3C-SiC:Pb (F-43m, 1.56% of C sites, [Pb] = 7.6×10²⁰ cm⁻³), periodic dopants in charge state q = 0, undoped lattice parameters from r2SCAN, w/o SOC by r2SCAN meta-GGA (remark: not checked against measurements) => shift of the valence band edge on doping (aligned at the host's cores) -0.131 eV, spectral weight kept by the valence band edge 85 %, share of the valence band edge on Pb 1.1 %, shift of the conduction band edge on doping (aligned at the host's cores) -0.029 eV, spectral weight kept by the conduction band edge 97 %, share of the conduction band edge on Pb 1.8 %
gaseous BBr2NHC(CH3)3 by ωB97X-D3(BJ) => dipole moment 3.54 D
polar orthorhombic HfO2 in Pca2_1, O–Zr complex (O_i–Zr_Hf), charge -1, spin 1/2, about C1 symmetry, nucleus: O with 3 Hf at 2.03 to 2.18 Å, 2.37 Å from the atom with the most spin by HSE06 hybrid DFT (remark: this charge is never the stable one; the electron may be partly the host's own) => isotropic ¹⁷O hyperfine coupling a -4.03 MHz, axial ¹⁷O hyperfine coupling b (A∥ = a + 2b) -3.15 MHz, quadrupole coupling eQVzz/h of ¹⁷O 1.17 MHz, field-gradient asymmetry η 0.61, net spin on the atom (in its Voronoi cell) 0.016 electrons, net s spin on the atom (in its PAW sphere) 0.001 electrons
β-Si3N4(0001) slab terminated by 6.0 OH and 6.0 NH per square nanometer of surface, N atom (in C10H31N5Ta, which has no bond to the surface; bonded to 2 C and Ta; one of 4 alike) of reacted Ta(NMe2)5 (turned into C10H31N5Ta (with H from the slab, with no bond to the surface)), areal coverage of 0.67 per square nanometer by HSE06 ΔSCF on r2SCAN+rVV10 geometries (remark: not checked against measurements; the surface is metastable, as it has a lower form; other products may be lower) => core-level N 1s binding-energy shift (relative to N bonded to 2 C and Ta in gaseous Ta(NMe2)5, a mean over 5 such atoms) 1.64 eV
reaction Si3H8* → SiH3SiH2SiH2* + H* on Si-terminated CoSi2(111) precovered with 3.6 CO per nm², supercell area of 1.12 nm² by RPBE//rev-vdW-DF2 (remark: the clean surface's value is doubtful; it binds differently on the clean surface) => energy of the transition state less that on the clean surface, both relative to the gas 0.61 eV
Si-Si bond scission of SiF3-SiF3 by water in aqueous solution (silicon cluster model), microsolvated by 3 additional waters, in pure water, associative channel by PBE0-D3(BJ)/SMD//B3LYP-D4 (remark: this method missed its lab check) => Gibbs energy of the third intermediate relative to the separated reactants (with the bond broken and a new group on the center, 25 °C) 23.0 kJ/mol, Gibbs energy of the product complex relative to the separated reactants (25 °C) -104.3 kJ/mol
amorphous In-Ga oxide (In:Ga = 1:1), O atom (bonded to 3 In; 3.82 Å from the defect) at an O vacancy (charge +2; the missing O was bonded to 3 In and 1 Ga; nearest metals In at 2.4 Å, In at 2.4 Å, Ga at 2.5 Å, In at 2.6 Å and Ga at 3.1 Å) by LAK on r2SCAN geometries (remark: such values missed their lab check; a learned potential made the glass; includes a lasting rearrangement of the glass) => quadrupole coupling C_Q of ¹⁷O 2.88 MHz
low quartz (SiO2), C–As complex (C_Si–As_Si), minimum-energy configuration at every charge state by HSE06 hybrid DFT (remark: not checked against measurements) => change in formation energy at a hydrostatic volume change of -1.5% (charge +1, Fermi level at the valence band top) -70 meV, change in formation energy at a hydrostatic volume change of +1.5% (charge +1, Fermi level at the valence band top) 76 meV, change in formation energy at -2% biaxial strain in the (001) plane (charge +1, Fermi level at the valence band top) -198 meV, change in formation energy at +2% biaxial strain in the (001) plane (charge +1, Fermi level at the valence band top) 211 meV, change in formation energy at -1% strain under uniaxial stress along [100] in the most favourable orientation (charge +1, Fermi level at the valence band top) -84 meV, change in formation energy at +1% strain under uniaxial stress along [100] in the most favourable orientation (charge +1, Fermi level at the valence band top) 29 meV
TaC in Fm-3m, Ar hopping between interstitial positions, resting state: Ar_C + kicked-out C by RPBE + harmonic transition-state theory on rescaled r2SCAN geometries and vibrations (remark: not checked against measurements; the small cell strains the interstitial, raising its energy; the small cell strains the saddle, raising its energy; a lower path may have been missed; most of the impurity would be trapped at vacancies, so a measured diffusivity would be lower) => log10 of the diffusivity in m²/s (100 °C) -52.7, log10 of the diffusivity in m²/s (400 °C) -32.7, log10 of the diffusivity in m²/s (800 °C) -23.5, activation energy of diffusion (Arrhenius slope at 400 °C) 3.32 eV, log10 of the diffusion prefactor D0 in m²/s (400 °C) -7.9
Na-substituted polar orthorhombic Hf0.5Zr0.5O2 with Na on 6.25% of cation sites and 4.69% of the O sites vacant to compensate it, 0 GPa, Hf15Zr15Na2O61 quasirandom supercell, single configuration by HSE06 hybrid DFT (remark: not checked against measurements) => Hill bulk modulus 189 GPa, Hill shear modulus 81 GPa
V_O–F complex near the o-HfO2(100)/a-SiO2 interface, in orthorhombic HfO2, 0.7 Å from interface 1 by HISS (remark: one site in one model; a metastable level in HSE06; the same calculation in HSE06 missed its lab check) => transition level above valence band of orthorhombic HfO2 (+1/0) 6.55 eV, transition level above valence band of orthorhombic HfO2 (0/-1) 6.54 eV
WC in P-6m2, Ar at an interstitial site, Ar on the C site with that C pushed off-site, p(Ar) = 1 bar, provided no compound forms by RPBE on rescaled r2SCAN geometries (remark: not checked against measurements; the small cell strains the interstitial, raising its energy) => log10 of the solubility in Ar atoms per host atom (100 °C) -231.5, log10 of the solubility in Ar atoms per host atom (400 °C) -131.4, log10 of the solubility in Ar atoms per host atom (800 °C) -84.9